Crystal, Theory, Remark, Density (d) [g/cm3], Modulus of elasticity [GPa], Average coordination number of the cations, avg. bond length [Å], per-atom formation energy [eV per atom]
amorphous In62Zn25Si13 oxide, r2SCAN+rVV10, a learned potential made the glass, 5.977, 101, 5.06, 2.067, -1.91